Simulation summary

Formula	System	Functional	Remark	Result
Hf-N bond breaking by aqueous H₃PO₄ etchant on surface-oxidized Hf nitride (surface cluster model HfF₃-NHHf(OH)₃)	3 extra explicit H2O, [etchant] = 1 M, incoming ligand coordinates to the metal first	B3LYP-D4/C-PCM	this method missed its lab check; the metal has fewer neighbors than in many solids, so may react far more easily than its film; the metal may hold too few waters; ωB97M-V's barriers on metals are below measured ones; forms with a further bridge, which can be much lower, were left out	free-energy increase ΔG at 25 °C between the two states identified by ωB97M-V as setting the barrier 63.9 kJ mol⁻¹
the reaction CH3CH(CH3)OH* → CH3CH(CH3)O* + H* on Ru(0001) precovered with 1.9 (Cp) per nm²	1.59 nm² cell	harmonic transition-state theory on r²SCAN+rVV10//rev-vdW-DF2	the same calculation in rev-vdW-DF2 missed its lab check on clean surfaces' barriers; may be too fast, as any rise to the separated fragments isn't counted	log10 of the rate constant of the forward reaction in s⁻¹ at 200 °C 8.7; log10 of the rate constant of the forward reaction in s⁻¹ at 300 °C 9.4; log10 of the rate constant of the forward reaction in s⁻¹ at 400 °C 10.0
aqueous Si-Ge scission with F⁻ as the etching species (Si(GeH₃)(OH)F-GeH₃ cluster for SiGe)	with 3 extra explicit water molecules and 1 M etchant, via an associative route	r²SCAN-D4/SMD//B3LYP-D4	this method missed its lab check; the change with temperature is unreliable; ωB97M-V's barriers for Ge and SiGe are far above those from measured etch rates	log10 of the Eyring rate constant per bond (s⁻¹) at 80 °C and 1 M etchant 7.7
the reaction CH3O* → HCHO* + H* on Al-terminated NiAl(100)	-	harmonic transition-state theory on optB88-vdW//rev-vdW-DF2	the same calculation in rev-vdW-DF2 missed its lab check on barriers	log10 of the rate constant of the forward reaction in s⁻¹ at 200 °C -0.7; log10 of the rate constant of the forward reaction in s⁻¹ at 300 °C 1.6; log10 of the rate constant of the forward reaction in s⁻¹ at 400 °C 3.3; log10 of the site-normalized backward rate constant in s⁻¹ at unit coverages, 300 °C 0.0